At the DD-r2SCAN level, an Os-for-Si substitution in low quartz (SiO₂) (net spin 2 μB at charge 0 and 3 μB at charge -1, in a metastable form at charge 0) (remark: a lower electronic state was found; such barriers missed their lab check, and real ones can be far lower) shows an electron capture barrier E_b (classical, CCD, initial charge state q = 0) of 1.92 eV and an electron capture barrier from Marcus theory (initial charge state 0) of 1.60 eV.

According to PBEsol ΔSCF on r2SCAN+rVV10 geometries, a Zn atom (in CH3Zn; bonded to C, and to 2 O of the surface) of reacted ZnMe2 (split into CH3Zn (on O) and CH3 (on Al)) on bare α-Al₂O₃ (0001) substrate (coverage 0.73 per nm²) (remark: not checked against measurements; other products may be lower) has a core-level Zn 2p3/2 binding-energy shift (relative to Zn bonded to 2 C in gaseous ZnMe2) of -2.25 eV.

At the RPBE level, the Al adatom on Al-terminated D022 Al3V(001) (ideal cut, lowest-energy termination) (remark: not checked against measurements; this ideal face wouldn't be stable in equilibrium) shows an E_f,eff (300 °C, stoichiometric bulk reference) of -0.04 eV.

According to HSE06 on r2SCAN geometries, an O atom (neighbours Ga at 1.77 Å (which has 3 O), Zn at 1.96 Å (5 O), Zn at 1.99 Å (4 O); 2.62 Å from the defect) at an O vacancy holding two H (charge +1; as two H on metals; the missing O was bonded to 2 Ga and 1 Zn; nearest metals Zn at 1.8 Å, Ga at 1.9 Å, Ga at 2.2 Å, Ga at 3.0 Å and Ga at 3.3 Å) in amorphous gallium-zinc oxide (2:1 Ga:Zn) (remark: a learned potential made the glass; the structure isn't a minimum in HSE06; this form is never the stable one in HSE06) has an isotropic hyperfine interaction constant of the ¹⁷O nucleus of -11.4 MHz, a smallest-magnitude principal value of the ¹⁷O hyperfine tensor of 3.3 MHz, a ¹⁷O hyperfine tensor eigenvalue of second-largest magnitude of 3.4 MHz and a principal ¹⁷O HFCC (largest in magnitude) of -40.8 MHz.

At the GGA-PBEsol level, ZrCuSiP (No. 129) (r2SCAN structure) shows a specific Sharvin conductance, (001) plane of 0.161 ×10¹⁵ S/m², a specific Sharvin conductance, (100) plane of 0.281 ×10¹⁵ S/m², a specific Sharvin conductance, (110) plane of 0.245 ×10¹⁵ S/m², a specific Sharvin conductance, (101) plane of 0.271 ×10¹⁵ S/m² and a specific Sharvin conductance, (111) plane of 0.243 ×10¹⁵ S/m².

According to harmonic transition-state theory on RPBE//rev-vdW-DF2, C₂H₂(ads) → CHC(ads) + H(ads) on Mo(110) at an O precoverage of 10.7 nm⁻² (1.12 nm² cell) (remark: the layer has a lower arrangement that the search missed; the layer rearranges into a higher form than its reference, and a lower one may exist; any barrier to entering the layer is left out) has a decadic logarithm of the reactive sticking coefficient at 300 °C in the absence of blocking by the layer of 0.0.

At the RPBE on rescaled r2SCAN geometries level, a substrate-free layer, 1.72 nm thick, parallel to the (110) plane of PtAl (No. 198) (30 atomic layers, both faces Al-terminated and cut 0.65 Å above the next Al/Pt layer) (remark: this method missed its lab check on elements' work functions) shows a WF of 4.53 eV.

According to r2SCAN ΔSCF, the O-C pair (Oᵢ–C(Si)) in 4H-SiC (No. 186) (4H polytype, charge 0, on the Si site with 4 C at 1.88 to 1.89 Å and the C site with 4 Si at 1.88 to 1.90 Å, atom: Si with 1 O at 1.61 Å and 3 C at 1.84 to 1.85 Å, 1.6 Å from the defect) (remark: such values missed their lab check; the frozen core may make Si's shifts 10 to 20% too large) has a Si 2p core-level shift relative to the same site in the perfect crystal of 0.25 eV, a Si 2p core-level binding energy shift relative to the average over Si sites in the perfect crystal of 0.27 eV, a Si 2p BE shift due to initial-state effects, relative to the same lattice site in the pristine bulk of 0.09 eV and a screening contribution to the Si 2p binding-energy shift with respect to the corresponding site in the pristine crystal of 0.16 eV.

According to ωB97M-V//ωB97X-D3(BJ), the appearance of Cl⁺ from gaseous MoF₃Cl₃ under electron impact (co-products: MoF₃Cl₂ + 2 e⁻) (remark: not checked against measurements) has a thermodynamic threshold energy at 0 K of 14.31 eV.

At the PBE0-D3(BJ) level, gaseous [Zn(CF3)2]2 shows an electric dipole moment of 0.09 D, a HOMO energy level of -8.88 eV, a calculated HOMO–LUMO gap of 7.23 eV, a zero-point vibrational correction of 142.0 kJ mol⁻¹, a standard molar entropy at 298 K of 654 J/(mol K) and a strongest infrared absorption peak, harmonic wavenumber of 1102 cm⁻¹.

According to r2SCAN-D4//ωB97X-D3(BJ), the reaction ClNO(g) → NCl(g) + O(g) (remark: not checked against measurements) has a bond dissociation energy (BDE) at 0 K of 5.35 eV.

At the PBEsol (partly with r2SCAN force constants) + T-matrix and Boltzmann transport level, a Sb-for-Sn substitution in cassiterite (SnO₂) (charge +1, no free-carrier scattering, 1e20 defects/cm³, averaged over directions) (remark: the same calculation in r2SCAN missed its lab check on dopants that give free carriers; the defect's scattering is probably a little low) shows a lattice thermal conductivity at room temperature with a boundary scattering length of 20 nm of 10.5 W m⁻¹ K⁻¹, a lattice thermal conductivity at room temperature with a boundary scattering length of 100 nm of 19.7 W m⁻¹ K⁻¹ and a lattice thermal conductivity at room temperature with a boundary scattering length of 1000 nm of 30.3 W m⁻¹ K⁻¹.